DFT results

SrCaAu2Bi2 (P-3m1)
functional: r²SCAN+rVV10
quadrupole coupling size (Ca): 0.305 MHz
highest NQR line (Ca): 0.065 MHz
field gradient Vzz (Bi): -46.7 ×10²¹ V/m²
field gradient's asymmetry (Bi): 0.00
quadrupole coupling size (Bi): 476 MHz
highest NQR line (Bi): 79.4 MHz

La2CoZnN (P4/mmm)
functional: r2SCAN
quadrupole coupling size (Co): 84.2 MHz
highest NQR line (Co): 18.0 MHz
field gradient Vzz (N): 0.27 ×10²¹ V/m²
field gradient's asymmetry (N): 0.00
quadrupole coupling size (N): 0.135 MHz
highest NQR line (N): 0.101 MHz

orthorhombic Cu2Au3Zn4 (Immm, no. 71)
functional: r2SCAN
quadrupole coupling size (Zn): 12.1 MHz
highest NQR line (Zn): 3.21 MHz

monoclinic Na2Li3AuO4 (C2/m, no. 12)
functional: r2SCAN
quadrupole coupling size (O): 8.13 MHz
highest NQR line (O): 2.43 MHz

triclinic SrCaB5O9Cl·H2O (P1, no. 1)
functional: r2SCAN
quadrupole coupling size (Ca): 1.56 MHz
highest NQR line (Ca): 0.324 MHz
field gradient Vzz (Cl): 2.55 ×10²¹ V/m²
field gradient's asymmetry (Cl): 0.96
quadrupole coupling size (Cl): 5.05 MHz
highest NQR line (Cl): 2.88 MHz

orthorhombic In2VBr4 (Pbam, no. 55)
functional: r²SCAN+U+rVV10
quadrupole coupling size (V): 1.16 MHz
highest NQR line (V): 0.232 MHz

trigonal CsBiTeO6 (P312, no. 149)
functional: r2SCAN
quadrupole coupling size (Bi): 156 MHz
highest NQR line (Bi): 26.1 MHz
field gradient Vzz (Te): 2.62 ×10²¹ V/m²
field gradient's asymmetry (Te): 0.00
field gradient Vzz (O): 11.2 ×10²¹ V/m²
field gradient's asymmetry (O): 0.97

monoclinic Ga2VI8 (C2/m, no. 12)
functional: r²SCAN+U+rVV10
quadrupole coupling size (V): 1.03 MHz
highest NQR line (V): 0.220 MHz

Nb3AuZn (P213)
functional: r2SCAN
quadrupole coupling size (Zn): 5.49 MHz
highest NQR line (Zn): 1.65 MHz

Hf3Zr3FeGa2 (P-62m)
functional: r2SCAN
quadrupole coupling size (Ga): 38.2 MHz
highest NQR line (Ga): 19.1 MHz

rhombohedral Rb2TlVI6 (R-3, no. 148)
functional: r²SCAN+U+rVV10
quadrupole coupling size (I): 549 MHz
highest NQR line (I): 163 MHz

orthorhombic RbK2NaCl4 (Cmcm, no. 63)
functional: r²SCAN+rVV10
quadrupole coupling size (K): 1.30 MHz
highest NQR line (K): 0.654 MHz
field gradient Vzz (Na): 0.41 ×10²¹ V/m²
field gradient's asymmetry (Na): 0.44
quadrupole coupling size (Na): 1.03 MHz
highest NQR line (Na): 0.532 MHz